{"compound": "Na4NpO5", "space_group": "I4/m, no. 87", "system": "neutral vacant oxygen site (5-fold site), 30-atom cell", "method": "r²SCAN", "computed energy of the lowest unoccupied state relative to the highest occupied state [eV]": 0.028}
{"compound": "CuIn5S4Se4", "space_group": "P-42m, no. 111", "system": "antimony-on-selenium substitution, 1 in 8", "method": "LDA", "computed energy of the lowest unoccupied state relative to the highest occupied state [eV]": 0.000}
{"compound": "CuSO4", "system": "sheet", "method": "HISS", "computed energy of the lowest unoccupied state relative to the highest occupied state [eV]": 4.552, "max. atomic spin moment ms [μB]": 0.789}
{"compound": "tantalum(IV) telluride", "system": "ultrathin sheet", "method": "mBEEF", "computed energy of the lowest unoccupied state relative to the highest occupied state [eV]": 0.000}